formula  system  method  remark  log10 of the rate constant of the reaction from the adsorbed state in s⁻¹ (250 °C)
amorphous SiO2 with 4.1 OH per nm²  reaction O-[C4H12NSi]* + HfCp2Cl2 → O-Hf(C5H5)2Cl* + [C4H12NSi]Cl (HfCp2Cl2 = dichlorobis(cyclopentadienyl)hafnium) at a full inhibitor layer of bis(dimethylamino)dimethylsilane (bound by SiMe2(NMe2)2 + H* → SiC4H12N* + C2H7N; 2.1 per nm²), less one molecule per cell,, 1.45 nm² cell, gas at 10 Pa  transition-state theory on HSE06-D3(BJ)//r²SCAN+rVV10  not checked against measurements; a spectator ligand has slipped on or left its metal; one patch of a glass that a learned potential made; the reference layer relaxed to a lower form; the slab has a lower form; with estimated vibrations  -18.6